First-principles data

H-passivated Ge(100)-2×1 surface made up of H–Ge–Ge–H dimers, gain peak (mostly the symmetric C-H stretch of CH3 bonded to C) in the infrared difference spectrum (after less before, reacting groups only, field normal to the surface, 20 cm-1 line width) of the step Ge-H* + Hf(NEtMe)4 → Ge-Hf(NEtMe)3* + HNEtMe, 1.3 nm² cell by r2SCAN+rVV10 (remark: not checked against measurements; this method's intensities are noisy on Si and Ge, and weak ones by twofold or more; the product may have lower forms) → IR intensity gained per cell (single-line equivalent at equal height) 69 km/mol
Ti-doped Pbcn HfO$_2$ (18.8 cat.% Ti), stress-free, one quasi-random Hf26Ti6O64 cell by HSE06 on r2SCAN+rVV10 geometries (remark: not checked against measurements) → calculated band gap (counting any defect levels) 4.94 eV
clean W(110), reaction HfCp(NMe2)3 → C11H22HfN3* + H* (by C-H scission; HfCp(NMe2)3 = (cyclopentadienyl)tris(dimethylamido)hafnium) at a full inhibitor layer of CF3COOH (bound by CF3COOH → C2OF3* + O* + ½ H2; 3.4 per nm²), 1.48 nm² cell, gas at 10 Pa by transition-state theory on optB88-vdW//r2SCAN+rVV10 (remark: not checked against measurements; the adsorbed precursor is ionized, so this holds only at about one per cell; with estimated vibrations) → lg(k/s⁻¹) for the reaction starting from the adsorbed state, 250 °C 10.4
Si(111) whose top-layer Si atoms each carry one F, etch step (*Si)3Si• + CH3Cl(g) → (*Si)3SiCl + CH3(g) (the dangling bond taking Cl from CH3Cl), 1.15 nm² cell by rev-vdW-DF2//r2SCAN+rVV10 (remark: r2SCAN+rVV10 missed its lab check on barriers; semilocal DFT tends to lower or remove radicals' barriers) → forward activation barrier starting from the adsorbed reactant 0.20 eV, E$_{TS}$ − E$_{separated}$ reactants -0.13 eV, reverse activation energy from the adsorbed products 0.30 eV, effective activation energy E$_a$,eff (largest uphill climb from any state to a later one, desorption included) 0.20 eV